2H-CuAlO2 [P63/mmc] by r2SCAN0 → theoretical largest energy gap near the Fermi level 4.705 eV, theoretical HOMO-LUMO gap 4.705 eV
Cd2Zn2S3Te [R3m], Se substituting for Te, 1 in 4 by TASK → theoretical largest energy gap near the Fermi level 1.205 eV, theoretical HOMO-LUMO gap 1.205 eV